Simulation summary

compound, space group, theory, result
BaZn2GaGe, I-4m2, hybrid DFT (HSE06), DOS within ~0.2 eV of EF 0.382 states/eV per atom
rhombohedral As2 Hf1 La1, "R-3m, rhombohedral", DFT (PBEsol), DOS within ~0.2 eV of EF 0.399 states/eV per atom; mean magnitude of the group velocity on the Fermi surface 6.064 10⁵ m/s; VRH shear modulus G 56.07 GPa; Hill-averaged Young's modulus 141.7 GPa; second-order elastic constant C11 167.0 GPa; second-order elastic constant C12 49.51 GPa